Simulation summary

Boltzmann equation in PET-MAD, on a structure that the potential relaxed and DFT didn't gives Si$_{3}$As$_{4}$ (C2/m) (temperature: 300) an average phonon thermal conductivity at room temperature from Boltzmann transport with an ML potential of 16.00 W/(m·K), a MLIP-BTE lattice thermal conductivity κ$_{L}$ in the best-conducting direction at room temperature of 33.03 W/(m·K), a lowest principal lattice thermal conductivity (LTC) at room temperature from a phonon BTE calculation with a machine learning potential (MLP) of 3.89 W/(m·K), a lattice thermal conductivity anisotropy ratio κ$_{max}$/κ$_{min}$ at room temperature (BTE, machine-learned potential) of 8.49, an isotopically pure mean κ$_{L}$ at room temperature (MLIP, BTE) of 16.07 W/(m·K) and a mean frequency-normalised phonon linewidth at room temperature from MLIP-based Boltzmann transport of 0.52 %.